## Ba₃In₂N₄ (C2/c), Neᵢ
r²SCAN results
interstitial neon binding energy: -1.02 eV
volume change on inserting one Ne atom: 16.3 Å3
change in total magnetic moment of the cell on adding one Ne atom: 0.00 Bohr magnetons